DFT results

crystal; space group; system; theory; result
orthorhombic CsCNSe(100) slab; No. 62; 8.1 Å slab; HSEsol; electron affinity (EA) 1.33 eV
V4Ru4Ni5; I4/m; (100) surface, 4.6 Å film; HSE06; DOS within ~0.2 eV of EF 0.556 states/eV per atom